First-principles data

Compound; Space group; Case; Theory; Result
monoclinic Pt1 Se6 Sn1 V1; Cm; -; HSE06+D3(BJ); formation energy -0.56 eV/atom
cubic Pd1 Pt1 Ti6; Pm3̄; +2.25% (110) biaxial strain; DFT (LDA); "density of states within about 0.2 eV of the Fermi level 1.248 states/eV per atom; energy relative to the unstrained cell 9.055 meV/atom; mean in-plane stress, positive in tension 4.758 GPa"
Y4Cu3AgSn2; Cm; -; DFT-PBEsol; volume 21.2 Å³/atom
monoclinic Li2 S2 Sc1 Se2 Y1; P2/m; -; EV93; mean electron effective mass 0.59 m_e